Simulation summary

Crystal  Symmetry  Method  Result
Ag7Pd3  C2/m  r2SCAN  elastic constant (C46) 8.3 GPa
CoTi5As2  I4/mcm  r2SCAN  electrons per atom (filled shells, As 4p) 3.9; band centre from the Fermi level (filled shells, As 4p) -4.18 eV
Pd3Bi2Sb2  C2/m  r2SCAN  permittivity at 633 nm (ε1) -12; permittivity at 633 nm (ε2) 20
La3GaN  Pm-3m  r²SCAN+rVV10  reflectance (450 nm) 54 %; reflectance (550 nm) 52 %; reflectance (633 nm) 59 %; reflectance (650 nm) 60 %
C10H16N6NiO6  P2_1/c  r²SCAN+rVV10  other spins edge below the valence band top 0.88 eV; other spins edge above the conduction band bottom 0.07 eV
C14H10N4  P2_1/c  r²SCAN+rVV10  volume 9.7 Å³ per atom
MoBaOF4  Pbcm  r²SCAN+U  electron mass (along c) 1.2 m_e; electron mass (along a) 40 m_e
Pt5Ni5W2  C2/m  r2SCAN  interband ε2 (3 eV) 21; interband ε2 (5 eV) 7.5